{"compound": "β-Ti3Au", "space_group": "Pm-3n", "method": "r2SCAN meta-GGA", "density ρ [g/cc]": 8.59, "E_hull (compound itself excluded from the hull) [meV per atom]": -112, "cohesive energy (E_coh) [eV atom⁻¹]": 4.76, "total DOS at the Fermi energy [per eV per atom]": 0.85}
{"compound": "ReMn", "space_group": "Pmc21", "method": "r2SCAN meta-GGA", "density ρ [g/cc]": 14.12, "E_hull (compound itself excluded from the hull) [meV per atom]": 43, "cohesive energy (E_coh) [eV atom⁻¹]": 5.37, "total DOS at the Fermi energy [per eV per atom]": 0.49}
{"compound": "orthorhombic Zn₃O₂", "space_group": "Pmc2₁", "method": "r2SCAN meta-GGA", "density ρ [g/cc]": 6.05, "E_hull (compound itself excluded from the hull) [meV per atom]": 28, "cohesive energy (E_coh) [eV atom⁻¹]": 3.30, "total DOS at the Fermi energy [per eV per atom]": 0.05}
{"compound": "orthorhombic RuWO₄N", "space_group": "Cmmm", "method": "r2SCAN+rVV10", "density ρ [g/cc]": 6.45, "E_hull (compound itself excluded from the hull) [meV per atom]": 295, "cohesive energy (E_coh) [eV atom⁻¹]": 5.78, "total DOS at the Fermi energy [per eV per atom]": 0.13}
{"compound": "tetragonal BiP₂O₆F", "space_group": "P4₂/mcm", "method": "r2SCAN+rVV10", "density ρ [g/cc]": 4.33, "E_hull (compound itself excluded from the hull) [meV per atom]": 197, "cohesive energy (E_coh) [eV atom⁻¹]": 4.83}
{"compound": "tetragonal BaZn₃O₄", "space_group": "I4/mcm", "method": "r2SCAN meta-GGA", "density ρ [g/cc]": 4.90, "E_hull (compound itself excluded from the hull) [meV per atom]": 245, "cohesive energy (E_coh) [eV atom⁻¹]": 3.93}
{"compound": "monoclinic Y₆O₈(O₂)", "space_group": "P2₁/c", "method": "r2SCAN meta-GGA", "density ρ [g/cc]": 5.41, "E_hull (compound itself excluded from the hull) [meV per atom]": 51, "cohesive energy (E_coh) [eV atom⁻¹]": 6.90}
{"compound": "monoclinic ZrMoGa₃", "space_group": "Cc", "system": "spin-paired calculation", "method": "r2SCAN meta-GGA", "density ρ [g/cc]": 8.08, "cohesive energy (E_coh) [eV atom⁻¹]": 4.30, "total DOS at the Fermi energy [per eV per atom]": 0.513}
{"compound": "NbSiSe3", "space_group": "R-3", "method": "r2SCAN+rVV10", "density ρ [g/cc]": 5.15, "E_hull (compound itself excluded from the hull) [meV per atom]": 131, "cohesive energy (E_coh) [eV atom⁻¹]": 4.59}
{"compound": "monoclinic CrNiC", "space_group": "P2₁/m", "method": "r2SCAN meta-GGA", "density ρ [g/cc]": 7.28, "E_hull (compound itself excluded from the hull) [meV per atom]": 95, "cohesive energy (E_coh) [eV atom⁻¹]": 5.16, "total DOS at the Fermi energy [per eV per atom]": 0.66}
{"compound": "Ta7Ge4", "space_group": "C2/m", "method": "r2SCAN meta-GGA", "density ρ [g/cc]": 14.09, "cohesive energy (E_coh) [eV atom⁻¹]": 6.84, "total DOS at the Fermi energy [per eV per atom]": 0.386}
{"compound": "trigonal Zr₄Fe₇Co", "space_group": "P-3m1", "method": "r2SCAN meta-GGA", "density ρ [g/cc]": 7.56, "E_hull (compound itself excluded from the hull) [meV per atom]": 8, "cohesive energy (E_coh) [eV atom⁻¹]": 5.22, "total DOS at the Fermi energy [per eV per atom]": 0.62}